Simulation summary

Within r²SCAN, tetragonal Al₂NiCoIr₂Hf₂ (space group P-4m2) (uniaxially strained by -2% along [100]) is found to have a mean density of states in a window of roughly ±0.2 eV centred on EF of 0.409 states/eV per atom, a spin polarisation in the vicinity of the Fermi level of 33.23 %, a maximum local spin moment of 1.402 μ_B, an E_strained − E_unstrained of 3.680 meV atom⁻¹ and an axial stress under uniaxial loading (tensile positive) of -4.153 GPa.
monoclinic Ti₂NiTe₄ (space group C2/m) was studied in r²SCAN+rVV10, where its mean density of states in a window of roughly ±0.2 eV centred on EF equals 0.512 states/eV per atom.
Within PBEsol, orthorhombic Cu₃Al₂Ni (space group Pmmm) is found to have a frequency of the lowest Γ-point optical mode (negative values denote imaginary frequencies) of 134.8 cm-1.
rhombohedral GaSiP (space group R3m) was studied in BLYP, where its conduction-band effective mass equals 0.12 m_e.